{"formula": "neutral Rb atom interacting with a neutral Au atom in vacuum", "case": "lowest-energy state found, with respect to the isolated atoms", "xc": "scalar-relativistic CCSD(T)", "remark": "not checked against measurements", "interaction energy ΔE_int at 1.1 Å [eV]": 156.1, "interaction energy ΔE_int at 1.2 Å [eV]": 100.3, "interaction energy ΔE_int at 1.3 Å [eV]": 65.11, "interaction energy ΔE_int at 1.4 Å [eV]": 42.48, "interaction energy ΔE_int at 1.5 Å [eV]": 27.69, "interaction energy ΔE_int at 1.6 Å [eV]": 17.95}